Calculated properties

According to HSE06 + spin-orbit coupling, electrons as charge carriers in F10SbTa in P-1, triclinic has a S at carrier concentration 1e+18 cm⁻³ and T = 300 K of -524 μV K⁻¹, a S at carrier concentration 1e+19 cm⁻³ and T = 300 K of -328 μV K⁻¹, a S at carrier concentration 1e+20 cm⁻³ and T = 300 K of -148 μV K⁻¹ and a S at carrier concentration 1e+21 cm⁻³ and T = 300 K of -27 μV K⁻¹. According to r2SCAN + spin-orbit coupling, electrons as charge carriers in H2Na2Pd in I4/mmm, tetragonal (remark: The undoped crystal's own electrons and holes change the coefficient by 10 μV/K or more up to 10²⁰ per cm³ at 300 K, up to 10²⁰ at 600 K and up to 10²¹ at 900 K, and the second set's often at heavier doping and lower temperature too. Those values hang on the overlap, and on giving electrons and holes the same relaxation time. r2SCAN can close a real gap. HSE06 gives these bands no gap) has a S at carrier concentration 1e+18 cm⁻³ and T = 300 K of -28 μV K⁻¹, a S at carrier concentration 1e+19 cm⁻³ and T = 300 K of -28 μV K⁻¹, a S at carrier concentration 1e+20 cm⁻³ and T = 300 K of -27 μV K⁻¹ and a S at carrier concentration 1e+21 cm⁻³ and T = 300 K of -20 μV K⁻¹. According to r2SCAN, CdS2Zn in Cm, monoclinic has a wavenumber of the most intense infrared band of 253 cm^-1, an integrated IR intensity (strongest peak) of 356 km/mol, a total infrared absorption intensity of 1118 km/mol and an ωLO,max of 331 cm^-1. At the r2SCAN+rVV10 level, beta-Ag2CdI4 in I-42m, tetragonal (remark: without LO-TO splitting) shows a maximum zone-center phonon frequency (no LO-TO splitting) of 145 cm^-1.